## AlH2F adsorbed on Al-terminated NiAl(100)
RPBE//rev-vdW-DF2 results
remark: the same calculation in rev-vdW-DF2 missed its lab check on binding energies
harmonic ΔG_ads at 200 °C, 10 Pa: -0.92 eV
harmonic ΔG_ads at 300 °C, 10 Pa: -0.66 eV
harmonic ΔG_ads at 400 °C, 10 Pa: -0.41 eV

## CH3CHCH2 adsorbate on Rh(100)
r2SCAN+rVV10//rev-vdW-DF2 results
remark: the same calculation in rev-vdW-DF2 missed its lab check on binding energies
harmonic ΔG_ads at 200 °C, 10 Pa: -0.47 eV
harmonic ΔG_ads at 300 °C, 10 Pa: -0.21 eV
harmonic ΔG_ads at 400 °C, 10 Pa: 0.04 eV